First-principles data

- HfAuIn (110) surface (I4/mmm), d_slab = 9.5 Å: SOGGA calculated band gap 0.00 eV
- In2SeS, neutral selenium-site vacancy (V_Se) in a sheet, 32-atom simulation cell: HISS calculated widest gap near the Fermi level 1.814 eV, calculated gap between filled and empty levels 1.814 eV
- Ti3Ni3Ge2Si (P-62m), neutral Si-on-Ni antisite, 27-atom cell: r2SCAN density of states within about 0.4 eV of the Fermi level 0.662 states/eV per atom
- TaSn2PtSe8 (Pm), atomically thin sheet, 1 layer thick: rVV10 work function 5.40 eV
- Zr3Pt2PdZn3 (P-62m), (10-10) surface, 12.4 Å film: SOGGA density of states within about 0.2 eV of the Fermi level 0.714 states/eV per atom
- Mg2LaPt (Cmcm): SOGGA energy of formation -0.63 eV/atom
- CsAlSe2 (Ama2): HSE06 volume 39.5 Å³/atom
- La2RhSe (R-3m), (11-20) surface, 4.1 Å film: r2SCAN (remark: doubtful: the average over energy may be far from the value at the Fermi level itself, and can even change the other way) density of states within about 0.2 eV of the Fermi level 0.712 states/eV per atom